Simulation summary

CaAuH in Cmcm, (021) surface by r²SCAN -> surface energy 0.57 J/m2
Mg8PdCd7Si16P32 in P-4 by r2SCANh -> formation energy -0.41 eV/atom
La3Ni2Cu9 in Immm, (012) surface, spin polarisation off by r²SCAN -> work function 3.40 eV
ZrIrAs in Pnma by r²SCAN -> calculated band gap 0.00 eV
W2Cu in I4/mcm by r²SCAN -> magnetic moment 0.00 μB/atom
CoPt2O in C2/m by r²SCAN -> volume 13.1 Å³/atom
Be3Se2S in Cmc21 by r2SCAN+rVV10 -> shear modulus 60 GPa, Young's modulus 147 GPa
Ta9In3N4 in P63/mcm by r²SCAN -> bulk modulus 203 GPa
AcO in P-3m1 by r2SCAN+rVV10 -> volume 26.5 Å³/atom
Mg3ZnIn8S16 in Pm by r2SCAN+rVV10 -> calculated band gap 1.50 eV
chromium arsenide in P63/mmc, (10-10) surface by RPBE -> adsorption energy of N by RPBE 0.14 eV
rock-salt barium oxide, (100) surface by r²SCAN (remark: on (100), N next to Ba, H to O) -> energy of NH3's fragments side by side in r2SCAN -0.48 eV
Co5Ga2C in Cmmm by r²SCAN -> bulk modulus 181 GPa
Ti5CN3 in R3m by r²SCAN -> density 5.07 g/cm³, energy above competing phases 38 meV/atom, cohesive energy 6.63 eV/atom, states at Fermi level 0.46 per eV per atom
Mo5As4 in I4/m by r²SCAN -> shear modulus 91 GPa, Young's modulus 230 GPa
MgAl6As4Se4 in F-43m by r2SCAN+rVV10 -> density 3.70 g/cm³, energy above competing phases 92 meV/atom, cohesive energy 3.93 eV/atom